Computed values

- V_O–H complex with a single H in a-InGaZnO4 (quenched at 3 K/ps), mean over 3 sites with 1 In + 1 Ga + 1 Zn around the site: HSE06 (remark: a learned potential made the glass; not checked against measurements) ΔE_fill per H from H2 gas, empty vacancy q = 0, filled vacancy q = +1, EF at CBM (negative = energetically favourable) -0.30 eV, ΔE_fill per H from H2 gas, empty vacancy q = +2, filled vacancy q = +1, EF at CBM (negative = energetically favourable) -1.10 eV